- hexagonal TiCo6Ge6 (titanium cobalt germanide) (P6/mmm): r2SCAN bulk modulus 191 GPa
- monoclinic ZrTi2Ni3PdAs4 (Pm): r2SCAN N(E_F) 0.20 per eV per atom
- monoclinic Gd3Y13O24 (gadolinium yttrium oxide) (C2): r2SCAN B/G ratio 2.28, longitudinal wave speed c_L 6.49 km/s, transverse speed of sound 3.41 km/s, average sound velocity 3.82 km/s, θ_Debye 460 K, minimum lattice thermal conductivity κ_min 1.2 W/m·K
- rhombohedral Pb3I4Br2 (R-3m): r²SCAN+rVV10 bromine electric field gradient (V_zz) -3.93 ×10²¹ V/m², Br-site field-gradient asymmetry parameter 0.00, Br quadrupolar coupling magnitude 29.3 MHz, highest Br NQR frequency 14.7 MHz
- orthorhombic K2Ta2O3F6 (Pnma): r2SCAN energy separation between the two highest valence bands 0.00 eV
- orthorhombic SrAuIn intermetallic (Pnma): r2SCAN NN Au–In separation 2.88 Å, NN Sr–Au separation 3.23 Å
- triclinic AsS2 (P-1): GW (G₀W₀@r²SCAN) calculated minimum direct energy gap 2.54 eV, quasiparticle residue at the top of the valence band 0.74, quasiparticle renormalization factor Z at the CBM 0.77, calculated E_g (with SOC) 2.41 eV, calculated lowest direct bandgap including spin-orbit interaction 2.53 eV
- orthorhombic Cs3AuCl2 (cesium gold chloride) (Immm): r²SCAN+rVV10 atomic volume 42.7 Å^3/atom
- orthorhombic C2H8B2F6LiNO (Cmcm): r²SCAN+rVV10 O quadrupolar coupling magnitude 8.56 MHz, highest O NQR frequency 2.31 MHz, nitrogen electric field gradient (V_zz) -4.62 ×10²¹ V/m², N-site field-gradient asymmetry parameter 0.86, N quadrupolar coupling magnitude 2.29 MHz, highest N NQR frequency 2.21 MHz
- monoclinic ScZr5Au6 intermetallic (Cm): r2SCAN resistivity–mean free path product along the worst axis 41.0 ×10⁻¹⁶ Ω m², transport spin polarization -6 %
- monoclinic Co5(TeO3)4Br2 (C2/c): r²SCAN+U+rVV10 Co spin moment magnitude (with SOC) 2.57 μB
- hexagonal BaLa2Ga6 intermetallic (P6/mmm): r2SCAN La quadrupolar coupling magnitude 11.4 MHz, highest La NQR frequency 2.45 MHz, gallium electric field gradient (V_zz) -1.16 ×10²¹ V/m², Ga-site field-gradient asymmetry parameter 0.91, Ga quadrupolar coupling magnitude 4.79 MHz, highest Ga NQR frequency 2.70 MHz
- triclinic C4H6N2O4 (P-1): r²SCAN+rVV10 mean C Bader volume 5.7 Å^3, mean H Bader volume 4.1 Å^3, mean O Bader volume 15.5 Å^3, mean N Bader volume 13.8 Å^3
- tetragonal Y2MgIn intermetallic (P4/mmm): r2SCAN Y 4d contribution to N(E_F) in states per eV per Y atom 1.25, In 5s contribution to N(E_F) in states per eV per In atom 0.004, In 5p contribution to N(E_F) in states per eV per In atom 0.22
- VNi4Al5 (P4/mmm): r2SCAN vanadium electric field gradient (V_zz) 1.18 ×10²¹ V/m², V-site field-gradient asymmetry parameter 0.00, V quadrupolar coupling magnitude 1.48 MHz, highest V NQR frequency 0.318 MHz
- Ca8ZnSn2 (C2/m): r2SCAN elastic stiffness C44 24.6 GPa, elastic stiffness C55 8.0 GPa, elastic stiffness C66 27.1 GPa, elastic stiffness C15 -6.5 GPa, elastic stiffness C25 2.0 GPa, elastic stiffness C35 -3.0 GPa
- Ba2OS (Pnma): r²SCAN+rVV10 shifted to the HSE06 gap direct absorption edge (α = 1 μm⁻¹) 3.54 eV, calculated optical absorption onset relative to E_g 0.25 eV, direct absorption edge (α = 10 μm⁻¹) 3.97 eV, direct optical absorption coefficient α at λ = 589 nm 0.00 per μm, ideal solar cell efficiency for a 0.5 μm thick absorber with direct absorption only 1.2 %
- krautite (MnHAsO4·H2O): HSE06 calculated band gap 3.76 eV
- triclinic Hg3OCl2 (P-1): r²SCAN+rVV10 shifted to the HSE06 gap refractive index extrapolated to infinite wavelength 2.18, optical permittivity ε_opt 4.76, refractive index at a wavelength of 589 nm 2.32, static electronic birefringence 0.401, double refraction for 589 nm light 0.514, Abbe coefficient 9.9
- monoclinic Co3(P2O7)2 (P2_1/c): r²SCAN+U shifted to the HSE06 gap refractive index at 589 nm for light polarized at 3° to a 1.53, real part of the refractive index for E ∥ b at 589 nm 1.84, refractive index at 589 nm nearly normal to the ab plane 1.95
- monoclinic Rb3LaHo2Se6 (rubidium lanthanum holmium selenide) (C2/m): r²SCAN+rVV10 atomic volume 31.0 Å^3/atom
- Zr3Ni4Si2 (P-62m): r2SCAN resistivity–mean free path product along the worst axis 28.6 ×10⁻¹⁶ Ω m²
- monoclinic NaClO4·H2O (C2/c): r²SCAN shifted to the HSE06 gap refractive index extrapolated to infinite wavelength 1.49, optical permittivity ε_opt 2.22, refractive index at a wavelength of 589 nm 1.50, static electronic birefringence 0.026, double refraction for 589 nm light 0.026, Abbe coefficient 78
- Ba3MgAg2 (P4/mmm): r2SCAN magnesium electric field gradient (V_zz) -0.23 ×10²¹ V/m², Mg-site field-gradient asymmetry parameter 0.00, Mg quadrupolar coupling magnitude 1.09 MHz, highest Mg NQR frequency 0.327 MHz, silver electric field gradient (V_zz) -0.88 ×10²¹ V/m², Ag-site field-gradient asymmetry parameter 0.00